CuRuO₄ in Pnc2, double counting: following, kelvin: 600 by r2SCAN+DMFT at 600 K, paramagnetic => paramagnet's gap by DMFT 0.0 eV
HgCd₃S₄ in P4̄3m by HSE06 => theoretical least direct gap 1.66 eV, theoretical band gap with spin-orbit coupling 1.65 eV
LuInO3 in Pba2, no spin by HSE06 => theoretical band gap 3.58 eV
Cd2Zn2TeSe3 in C2, neutral Cd vacancy, Cd-rich by r2SCAN+rVV10 => defect formation energy 3.19 eV
VSe₂ in R3m by r2SCAN+rVV10 => theoretical band gap 0.33 eV
BiSb₃F₂₀ in C2 by r2SCAN+rVV10 => shear modulus 17 GPa, Young's modulus 40 GPa
Ca₄MgN in Cmcm by r2SCAN+rVV10 => density 1.96 g/cm³, energy above competing phases 37 meV/atom, cohesive energy 3.05 eV/atom, states at Fermi level 0.43 per eV per atom
AgAlGeTe₄ in I4̄, neutral vacancy on the Te sublattice (V_Te), Te-rich limit by r2SCAN => defect formation energy 1.84 eV
Zr₃BeO(023) slab in Cmcm by r2SCAN => surface energy 1.84 J/m²
PtSe4 in P21/c, (100) surface by r2SCAN+rVV10 => surface energy 0.20 J/m²
Ag₁₆AuIn₁₅Te₂₄Se₈ in P1 by r2SCAN+rVV10 => bulk modulus 47 GPa
Cd8Zn3PdTe12 in P1 by r2SCAN+rVV10 => bulk modulus 45 GPa